Al<sub>5</sub>GaN<sub>8</sub>Sc<sub>2</sub> in Cm, #8, neutral Al vacancy (site 2 of 4), 64-atom cell, μ<sub>i</sub> = μ<sub>i</sub>(pure element) | mBEEF (remark: doubtful: it includes the strain energy of another functional's geometry) | ΔE<sub>f</sub> 9.38 eV
InO<sub>2</sub>Ti<sub>4</sub>Zn in P-6m2, #187 | hybrid DFT (HSE06) | density of states N(E) averaged over approximately E<sub>F</sub> ± 0.4 eV 0.482 states/eV per atom